Formula  Symmetry  Case  Theory  Result  observed
Sc7Ir2S2  Imm2, No. 44  -  r2SCAN meta-GGA  density 5.95 g/cm^3; E_compound − E_competing phases 34 meV/atom; cohesive energy 5.63 eV atom⁻¹; electronic DOS g(E_F) 0.51 per eV per atom  -
Sr3CaRu2O9  P2_1/c, No. 14  -  r2SCAN meta-GGA  density 5.48 g/cm^3; E_compound − E_competing phases -31 meV/atom; cohesive energy 5.40 eV atom⁻¹  -
Sr2Sb  I4/mmm, No. 139  -  r²SCAN+rVV10  density 4.43 g/cm^3; E_compound − E_competing phases 30 meV/atom; cohesive energy 3.29 eV atom⁻¹; electronic DOS g(E_F) 0.27 per eV per atom  -
Tb3AuO6  P-1, No. 2  -  r2SCAN meta-GGA  density 9.32 g/cm^3; E_compound − E_competing phases -15 meV/atom  -
zircon-type TmCrO4  -  -  r2SCAN meta-GGA  density 6.24 g/cm^3; E_compound − E_competing phases -16 meV/atom  -
In3AsSe6  Cm  -  r2SCAN meta-GGA  density 5.33 g/cm^3; E_compound − E_competing phases 41 meV/atom; cohesive energy 3.04 eV atom⁻¹  -
Ti8Al24C  R3m  no spin  r2SCAN meta-GGA  density 3.41 g/cm^3; cohesive energy 4.28 eV atom⁻¹; electronic DOS g(E_F) 0.484 per eV per atom  -
SrMg2In2  I4/mmm  -  r2SCAN meta-GGA  density 4.34 g/cm^3; E_compound − E_competing phases -10 meV/atom; cohesive energy 2.39 eV atom⁻¹; electronic DOS g(E_F) 0.51 per eV per atom  -
La3NbO4Br6  P63/m  -  r²SCAN+rVV10  density 5.53 g/cm^3; E_compound − E_competing phases -8 meV/atom; cohesive energy 5.65 eV atom⁻¹  -
Ti5GaSb2  I4/mcm  -  r2SCAN meta-GGA  density 6.51 g/cm^3; E_compound − E_competing phases -43 meV/atom; cohesive energy 4.54 eV atom⁻¹; electronic DOS g(E_F) 0.65 per eV per atom  -
Ca2Zn(PO4)2  P-1, No. 2  -  r2SCAN meta-GGA  density 3.31 g/cm^3; cohesive energy 5.47 eV atom⁻¹  -
CoSi3P3  P2_1, No. 4  -  r²SCAN+rVV10  density 3.67 g/cm^3; E_compound − E_competing phases -19 meV/atom; cohesive energy 4.63 eV atom⁻¹  -
ZrCu2Zn  Fm-3m, No. 225  -  r2SCAN meta-GGA  density 8.06 g/cm^3; E_compound − E_competing phases -3 meV/atom; cohesive energy 3.99 eV atom⁻¹; electronic DOS g(E_F) 0.31 per eV per atom  -
SrLa2WO7  P2_1/c, No. 14  -  r²SCAN+rVV10  density 6.86 g/cm^3; E_compound − E_competing phases 125 meV/atom; cohesive energy 6.73 eV atom⁻¹  -
CaRh2Si2  I4/mmm  -  r2SCAN meta-GGA  density 6.04 g/cm^3; cohesive energy 5.51 eV atom⁻¹; electronic DOS g(E_F) 0.279 per eV per atom  -
ZrIr2Si2  P4/nmm  -  r2SCAN meta-GGA  density 11.24 g/cm^3; E_compound − E_competing phases 11 meV/atom; cohesive energy 6.86 eV atom⁻¹; electronic DOS g(E_F) 0.55 per eV per atom  -
BaTi5O11  P2_1/c, No. 14  -  r2SCAN meta-GGA  density 4.55 g/cm^3; E_compound − E_competing phases 1 meV/atom; cohesive energy 6.71 eV atom⁻¹  density = 4.58 g/cm³ (monoclinic, calculated from X-ray cell)
Bi7ZrSb24Se48  Cm, No. 8  -  r²SCAN+rVV10  density 6.10 g/cm^3; E_compound − E_competing phases 35 meV/atom; cohesive energy 3.09 eV atom⁻¹; electronic DOS g(E_F) 0.09 per eV per atom  -
Pd7Ge  Fm-3m, No. 225  -  r2SCAN meta-GGA  density 11.42 g/cm^3; E_compound − E_competing phases 49 meV/atom; cohesive energy 4.25 eV atom⁻¹; electronic DOS g(E_F) 1.22 per eV per atom  -
2H-NaTaS2  -  -  r2SCAN meta-GGA  density 6.28 g/cm^3; E_compound − E_competing phases -34 meV/atom  -
L11 PtAg  -  -  r2SCAN meta-GGA  density 15.70 g/cm^3; E_compound − E_competing phases -26 meV/atom; cohesive energy 4.36 eV atom⁻¹; electronic DOS g(E_F) 0.39 per eV per atom  -
BaCuGa3  Cmcm, No. 63  -  r²SCAN+rVV10  density 6.52 g/cm^3; E_compound − E_competing phases 45 meV/atom; cohesive energy 3.49 eV atom⁻¹; electronic DOS g(E_F) 0.38 per eV per atom  -
Y2GaSe  Cmcm, No. 63  -  r2SCAN meta-GGA  density 5.68 g/cm^3; E_compound − E_competing phases -7 meV/atom; cohesive energy 4.84 eV atom⁻¹; electronic DOS g(E_F) 0.39 per eV per atom  -
Co2Ge  Pnma, No. 62  -  r2SCAN meta-GGA  density 9.30 g/cm^3; E_compound − E_competing phases 81 meV/atom; cohesive energy 4.43 eV atom⁻¹; electronic DOS g(E_F) 0.58 per eV per atom  Co2Ge (hexagonal, P63/mmc): density = 8.91 g/cm³ (theoretical)
AgInAl4Se8  C2, No. 5  -  r2SCAN meta-GGA  density 4.43 g/cm^3; E_compound − E_competing phases 0 meV/atom; cohesive energy 3.73 eV atom⁻¹  -
CCl2F2  Fdd2, No. 43  -  r²SCAN+rVV10  density 2.14 g/cm^3; E_compound − E_competing phases 29 meV/atom; cohesive energy 3.57 eV atom⁻¹  -
NdCr2Ge2N  P4/mmm, No. 123  -  r2SCAN meta-GGA  density 7.20 g/cm^3; E_compound − E_competing phases 41 meV/atom; electronic DOS g(E_F) 0.43 per eV per atom  -
Te2Se  P6_3mc, No. 186  -  rev-vdW-DF2  density 6.17 g/cm^3; E_compound − E_competing phases 45 meV/atom  -
Nb4VZnSb2  I4/mcm, No. 140  -  r2SCAN meta-GGA  density 8.60 g/cm^3; E_compound − E_competing phases 31 meV/atom; cohesive energy 4.91 eV atom⁻¹; electronic DOS g(E_F) 0.51 per eV per atom  -
BaCuS3  P2_1/c, No. 14  -  r2SCAN meta-GGA  density 4.01 g/cm^3; E_compound − E_competing phases 105 meV/atom; cohesive energy 3.97 eV atom⁻¹  -
AgIn3Sb2Te2  P-4m2, No. 115  -  r2SCAN meta-GGA  density 5.69 g/cm^3; E_compound − E_competing phases 7 meV/atom; cohesive energy 2.77 eV atom⁻¹  -
ZrTc2  P63/mmc  -  DFT (PBEsol)  density 9.54 g/cm^3; E_compound − E_competing phases -40 meV/atom; electronic DOS g(E_F) 1.01 per eV per atom  -